Calculated properties

According to r2SCAN, Sr7CaAs4 (space group C2/m) has a mean nearest-neighbour (NN) separation for strontium of 3.199 Å and a mean nearest-neighbour (NN) separation for calcium of 3.248 Å.